Computed values

When ordered Ca0.8Ba0.2Te [I4/mmm] (constrained to the Ca4PbTe5 lattice) is calculated with HSE, the calculated band gap is 2.0 eV.

When MgPtCuTl [F-43m] is calculated with r²SCAN, the calculated band gap is 0.0 eV.

We ran HSE on Ba3Hf2ZrO9 [Cmmm] and found that its calculated band gap is 5.0 eV.

In the lab, unstrained PbSe (NaCl type, Fm-3m) shows a band gap of 0.26 eV (at L). We ran HSE on rock-salt lead selenide [Fm-3m] (+1.2% (110) biaxial strain) and found that its calculated band gap is 0.7 eV.

We ran LDA on ordered Sn0.5Si0.5O2 [Cmmm] and found that its calculated band gap is 2.2 eV.

We ran LDA on ordered Mn3In0.5Ga0.5C [Fm-3m] (uniaxial [001] strain of +2%) and found that its calculated band gap is 0.0 eV.

When Cs2MgPbSeS3 [Cm] is calculated with HSE, the calculated band gap is 2.4 eV.

We ran optB88-vdW on ordered TaHfGe0.5Si0.5 [P4mm] and found that its calculated band gap is 0.0 eV.